{"formula": "H diffusion along the Σ11 (113)[1-10] symmetric tilt grain boundary in fcc Cu", "xc": "RPBE", "remark": "the same calculation in r2SCAN missed its lab check", "activation energy including any defect formation (along [1-10]) [eV]": 0.25, "activation energy including any defect formation (along [33-2]) [eV]": 0.29, "activation energy in the easiest direction minus the bulk's [eV]": -0.06, "activation energy in the easiest direction minus the bulk's, plus the segregation energy [eV]": -0.14}
{"formula": "N diffusion along the Σ5 (001) twist grain boundary in bcc Mo", "xc": "r²SCAN", "remark": "this method missed its lab check", "activation energy including any defect formation (along [310]) [eV]": 1.77, "activation energy including any defect formation (along [-130]) [eV]": 1.77, "activation energy in the easiest direction minus the bulk's [eV]": 0.98, "activation energy in the easiest direction minus the bulk's, plus the segregation energy [eV]": -1.71}
{"formula": "P grain-boundary diffusion in the (10-11)[1-210] symmetric tilt GB of HCP Ru", "xc": "r²SCAN", "remark": "this method missed its lab check", "activation energy including any defect formation (along [1-210]) [eV]": 3.32, "activation energy including any defect formation (along [10-1-2]) [eV]": 4.10, "activation energy in the easiest direction minus the bulk's [eV]": -0.30, "activation energy in the easiest direction minus the bulk's, plus the segregation energy [eV]": -1.43}
{"formula": "Cu diffusion in fcc Ir (bulk)", "xc": "RPBE", "remark": "the same calculation in r2SCAN missed its lab check", "activation energy including any defect formation [eV]": 3.81}